Calculated properties

formula & case & functional & formed Si-N bond length in the final state (FS) [angstrom] \\
\hline
β-Si3N4(0001) with mixed NH2 (6.0 per nm²) and NH (6.0 per nm²) termination & reaction N-SiH(NMe2)2* + N2H4 → N-SiH(NMe2)(NHNH2)* + HNMe2 (co-reactant's ligand exchange; following N-H* + SiH(NMe2)3 → N-SiH(NMe2)2* + HNMe2; the grafted Si is bonded to one NH of the surface), periodic surface cell, 1.50 nm² & r2SCAN+rVV10 & 1.71 \\